Simulation summary

Compound, Symmetry, Functional, Computed VBM–CBM gap [eV]
hexagonal Sr2CuZn2P3, P63/mmc, DD-r2SCANH with spin-orbit coupling, 0.86
triclinic Na4Ge2Te5, P-1, an optimally tuned hybrid with spin-orbit coupling, 2.16
monoclinic Pb2OSe, P21/m, G0W0 with spin-orbit coupling, 2.04
tetragonal ScInS3, I41/amd, HSEsol, 2.39
CaGa, Cmcm, r2SCAN+rVV10, 0.00
orthorhombic K2Cd2Ge2O7, C2221, PBE0, 4.61
Hg2CdTe2S, Imm2, r2SCAN+rVV10, 0.00
Li3V4O12, P1, HSE06, 2.10